Simulation summary

Crystal	Space group	Theory	Remark	Result
TiMoBeGe	P2<sub>1</sub>/m, monoclinic	r2SCAN	-	enthalpy of formation -0.40 eV/atom
Cs<sub>2</sub>O<sub>2</sub>	Immm, orthorhombic	HSE06	-	calculated bandgap energy 3.14 eV
Cs<sub>2</sub>RhTlH<sub>6</sub>	Fm-3m, cubic	r2SCAN+rVV10	-	enthalpy of formation -0.27 eV/atom
BaBeAlI<sub>7</sub>	P1, triclinic	r2SCAN+rVV10	-	mean atomic volume 41.8 Å³ per atom
IrSn	P-62m, hexagonal	r2SCAN	-	density 12.98 g/cm³; energy relative to the most stable decomposition products 16 meV per atom; E<sub>coh</sub> 5.43 eV/atom; DOS(E<sub>F</sub>) 0.19 per eV per atom
CuSc<sub>3</sub>SiS<sub>7</sub>	P6<sub>3</sub>, hexagonal	r2SCAN	without LO-TO splitting	maximum zone-center phonon frequency (no LO-TO splitting) 534 cm⁻¹
CaPd<sub>2</sub>As<sub>2</sub>	I4/mmm, tetragonal	r2SCAN	-	solar absorptance of a flat surface 48 %; −ε′/ε″ (633 nm) 0.05; R(633 nm) 50 %; light transmittance τ<sub>v</sub> for a 10-nm-thick layer 43 %
Na<sub>3</sub>AgSe<sub>2</sub>	P-4m2, tetragonal	HSE06	-	enthalpy of formation -0.93 eV/atom